Within DFT (r2SCAN), an O atom (bonded to 2 In and 1 Ga; to 3 In and 1 Ga without the defect; 3.33 Å from the defect) at an O vacancy holding one H (charge -1; as H on metal; the missing O was bonded to 3 In and 1 Ga; nearest metals Ga at 1.9 Å, In at 2.6 Å, In at 2.7 Å, In at 3.1 Å and Ga at 3.2 Å) in low-density amorphous structure of InGaZnO4 at 5.53 grams per cubic centimetre (remark: not checked against measurements; a learned potential made the glass; metals trap two of the electrons, and in HSE06 such forms are almost never as stable as charge +1; includes a lasting rearrangement of the glass; without the cell's charged background, about 0.2 eV higher per unit of positive charge; with the core hole its sign may differ) is found to have an initial-state chemical shift of the O 1s binding energy from its mean in the defect-free film of -0.39 eV and an initial-state ΔBE(O 1s) vs. the same atom without the defect of -0.39 eV.